Calculated properties

We ran DFT (r2SCAN) on SrCaPtAu (space group Amm2) and found that its states at the Fermi level is 0.37 per eV per atom.
We ran DFT (r2SCAN) on ZrTi4Fe5 (space group P4/mmm) and found that its states at the Fermi level is 0.67 per eV per atom.
When Sr2Ca3Rh2 (space group C2/m) is calculated with DFT (r2SCAN), the states at the Fermi level is 0.53 per eV per atom.
We ran DFT (r2SCAN) on SrMg5Cu2 (space group Immm) and found that its states at the Fermi level is 0.51 per eV per atom.
We ran DFT (r2SCAN) on TlAg2CaF8 (space group P2/m) and found that its states at the Fermi level is 0.30 per eV per atom.
When Sc2MnAg (space group P4/mmm) is calculated with DFT (r2SCAN), the states at the Fermi level is 0.88 per eV per atom.
We ran DFT (r2SCAN) on CaNi9Zn2 (space group P4/mbm) and found that its states at the Fermi level is 0.60 per eV per atom.
We ran DFT (r2SCAN) on La2Mg15In2 (space group R-3m) and found that its states at the Fermi level is 0.30 per eV per atom.